Computed values

Within DFT (LDA), BaCu2In (P63/mmc) is found to have an elastic constant C33 of 69.54 GPa, an elastic constant C44 of 12.10 GPa, a Hill-averaged Poisson ratio of 0.328, a vL (polycrystal) of 3.506 km/s, a transverse wave speed cT in a polycrystalline solid of 1.774 km/s and a Debye temperature (elastic) of 206.7 K.
Mo3N2 (R-3c) was studied in DFT-PBEsol, where its elastic constant C33 equals 532.3 GPa, its elastic constant C44 equals 151.0 GPa, its Hill-averaged Poisson ratio equals 0.298, its vL (polycrystal) equals 7.650 km/s, its transverse wave speed cT in a polycrystalline solid equals 4.105 km/s and its Debye temperature (elastic) equals 611.4 K.
Al3AgY3Ge2 (P-62m) was studied in DFT-PBEsol, where its elastic constant C33 equals 164.0 GPa, its elastic constant C44 equals 75.20 GPa, its Hill-averaged Poisson ratio equals 0.256, its vL (polycrystal) equals 5.302 km/s, its transverse wave speed cT in a polycrystalline solid equals 3.035 km/s and its Debye temperature (elastic) equals 370.7 K.
Sc5N4 (R-3m) was studied in DFT-PBEsol, where its elastic constant C33 equals 278.8 GPa, its elastic constant C44 equals 63.14 GPa and its Hill-averaged Poisson ratio equals 0.239.
Sc4Rh2AuCu (R-3m) was studied in DFT-PBEsol, where its elastic constant C33 equals 196.5 GPa, its elastic constant C44 equals 40.27 GPa, its Hill-averaged Poisson ratio equals 0.349, its vL (polycrystal) equals 4.858 km/s, its transverse wave speed cT in a polycrystalline solid equals 2.340 km/s and its Debye temperature (elastic) equals 304.8 K.
Ga3Co2 (P-3m1) was studied in DFT-PBEsol, where its elastic constant C33 equals 331.4 GPa, its elastic constant C44 equals 66.27 GPa and its Hill-averaged Poisson ratio equals 0.293.
Within DFT-PBEsol, PdPtSrO6 (P312) is found to have an elastic constant C33 of 95.19 GPa, an elastic constant C44 of 36.77 GPa, a Hill-averaged Poisson ratio of 0.337, a vL (polycrystal) of 4.704 km/s, a transverse wave speed cT in a polycrystalline solid of 2.331 km/s and a Debye temperature (elastic) of 324.9 K.
BaZn2AlGe (I4mm) was studied in DFT-PBEsol, where its elastic constant C33 equals 93.00 GPa, its elastic constant C44 equals 49.90 GPa, its Hill-averaged Poisson ratio equals 0.238, its vL (polycrystal) equals 4.327 km/s, its transverse wave speed cT in a polycrystalline solid equals 2.538 km/s and its Debye temperature (elastic) equals 302.4 K.
Within DFT-HSE06, Al7Cu3Ru4 (P4/mmm) is found to have an elastic constant C33 of 286.0 GPa, an elastic constant C44 of 107.2 GPa and a Hill-averaged Poisson ratio of 0.249.
Ga3WHf2 (R-3m) was studied in HISS, where its elastic constant C33 equals 307.5 GPa, its elastic constant C44 equals 126.3 GPa, its Hill-averaged Poisson ratio equals 0.243, its vL (polycrystal) equals 4.993 km/s, its transverse wave speed cT in a polycrystalline solid equals 2.910 km/s and its Debye temperature (elastic) equals 374.1 K.
ScRh4Ga3 (R-3m) was studied in DFT-PBEsol, where its elastic constant C33 equals 336.1 GPa, its elastic constant C44 equals 73.47 GPa, its Hill-averaged Poisson ratio equals 0.321, its vL (polycrystal) equals 5.555 km/s, its transverse wave speed cT in a polycrystalline solid equals 2.853 km/s and its Debye temperature (elastic) equals 395.0 K.
TlLi2I3 (P-4m2) was studied in HISS, where its elastic constant C33 equals 28.36 GPa, its elastic constant C44 equals 5.30 GPa, its Hill-averaged Poisson ratio equals 0.348, its vL (polycrystal) equals 2.282 km/s, its transverse wave speed cT in a polycrystalline solid equals 1.102 km/s and its Debye temperature (elastic) equals 113.4 K.